Simulation summary

TaGaSr2O6 (space group I4/m), N atom occupying an O lattice site (N_O) (4-fold site), 1 in 18 | PBEsol | ΔE_sub: 5.24 eV
Hf2ZrCN (space group R3m), P substituting for N, 1 in 7 | PBE | ΔE_sub: 2.01 eV
AgYMg (space group P31m), Zr atom occupying an Y lattice site (Zr_Y), 1 in 9 | r²SCAN | ΔE_sub: 1.01 eV
TiTaCN (space group P4/mmm), Sb atom occupying a Ti lattice site (Sb_Ti), 1 in 8 | PBE (remark: doubtful) | ΔE_sub: 7.04 eV
Al2CdS4 (space group I4_1/amd), Si atom occupying an Al lattice site (Si_Al), 1 in 8 | PBEsol+D3(BJ) (remark: doubtful: it includes the strain energy of another functional's geometry) | ΔE_sub: 2.32 eV
OsSe2 (space group Pa-3), S substituting for Se, 1 in 16 | r²SCAN (remark: doubtful: it includes the strain energy of another functional's geometry) | ΔE_sub: -0.15 eV
BiSb3Se6, Sn atom occupying a Sb lattice site (Sn_Sb) (site 1 of 3) in a sheet, 1 in 6 | PBEsol | ΔE_sub: -0.05 eV
Hf5C3N2 (space group C2/m), S atom occupying a C lattice site (S_C) (site 1 of 2), 1 in 9 | MACE-MPA-0 (machine-learned potential) | ΔE_sub: -0.14 eV
hcp Cu, substitutional Co atom (Co_Cu), 1 in 36 | PBEsol | ΔE_sub: 0.60 eV
ordered W0.5Mo0.5C (space group Pmm2), B atom occupying a C lattice site (B_C) (next to 2 Mo and 4 W), 1 in 16 | PET-MAD-S 1.6 (machine-learned potential) | ΔE_sub: 0.10 eV
WSe2, Bi atom occupying a W lattice site (Bi_W) in a sheet, 1 in 12 | LDA | ΔE_sub: 4.82 eV
NaLiTaNbO6 (space group R3), Ca substituting for Na, 1 in 4 | PBE (remark: doubtful) | ΔE_sub: -1.49 eV
ZnNa2GeO4 (space group C2/m), Cu atom occupying a Zn lattice site (Cu_Zn), 1 in 4 | PBE | ΔE_sub: 1.89 eV
calcite-type NaNO3, Ge atom occupying a N lattice site (Ge_N), 1 in 6 | SevenNet-0 (machine-learned potential) | ΔE_sub: -0.76 eV
ZrTiTe4 (space group P2/m), Al substituting for Ti, 1 in 4 | PBE (remark: doubtful: it includes the strain energy of another functional's geometry) | ΔE_sub: 1.51 eV
AlLiS2 (space group P3m1), Cd atom occupying an Al lattice site (Cd_Al), 1 in 9 | PBEsol | ΔE_sub: 1.60 eV
1T-HfSe2 (space group P-3m1), Bi substituting for Se, 1 in 18 | LDA (remark: doubtful: it includes the strain energy of another functional's geometry) | ΔE_sub: 2.52 eV
HfGa2-type Al2Ti, Fe atom occupying an Al lattice site (Fe_Al) (next to 6 Al and 6 Ti), 1 in 16 | LDA | ΔE_sub: 0.52 eV
ordered Ga0.5Al0.5As (space group P3m1), Mg atom occupying an Al lattice site (Mg_Al) (site 2 of 2), 1 in 8 | PBEsol | ΔE_sub: 0.73 eV
HfTiCN (space group P4/mmm), Bi atom occupying a Ti lattice site (Bi_Ti), 1 in 8 | PBE | ΔE_sub: 7.85 eV
Ti2NCl (space group P-6m2), C atom occupying a N lattice site (C_N), 1 in 9 | PBE | ΔE_sub: 1.61 eV
CaMgSi (space group Pnma), Y substituting for Ca, 1 in 8 | MACE-MPA-0 (machine-learned potential) | ΔE_sub: -0.18 eV
Cu2ZnSnSe4 (space group I-42m), Hg substituting for Cu, 1 in 8 | PBEsol | ΔE_sub: 0.51 eV
In3GaTe2Se2 (space group P3m1), Al substituting for In (next to 1 In and 3 Se), 1 in 12 | PBE+D3(BJ) | ΔE_sub: -0.24 eV
ordered AlSe0.75S0.25 (space group P3m1), Zn atom occupying an Al lattice site (Zn_Al) (site 2 of 4), 1 in 16 | PBE+D3(BJ) (remark: doubtful) | ΔE_sub: 1.02 eV
β-Si3N4, O atom occupying a N lattice site (O_N) (site 2 of 2), 1 in 16 | SevenNet-l3i5+D3(BJ) (machine-learned potential) | ΔE_sub: -0.65 eV
Y2MgS4 (space group I4_1/amd), Pb atom occupying an Y lattice site (Pb_Y), 1 in 8 | r²SCAN (remark: doubtful: it includes the strain energy of another functional's geometry) | ΔE_sub: 5.59 eV
Pt2Ga3 (space group P-3m1), Cu substituting for Pt, 1 in 12 | SevenNet-0 (machine-learned potential) | ΔE_sub: 1.26 eV
ZrP2 (space group Pnma), vanadium atom occupying a Zr lattice site, 1 in 8 | TPSS (remark: doubtful: it includes the strain energy of another functional's geometry) | ΔE_sub: 2.53 eV
FeTiSr2O6 (space group Fm-3m), Ba atom occupying a Sr lattice site (Ba_Sr), 1 in 8 | PBEsol (remark: doubtful) | ΔE_sub: 0.44 eV
NaCl-type LiBr, Cl atom occupying a Br lattice site (Cl_Br), 1 in 16 | MACE-MPA-0 (machine-learned potential) | ΔE_sub: -0.44 eV
Ti2MoSi6 (space group C222), W substituting for Mo, 1 in 4 | PBEsol | ΔE_sub: 0.39 eV